First-principles data

| Compound | Space group | Functional | Density of states at the Fermi energy [per eV per atom] |
|---|---|---|---|
| LaRuY | P2₁/c | DFT (r2SCAN) | 0.49 |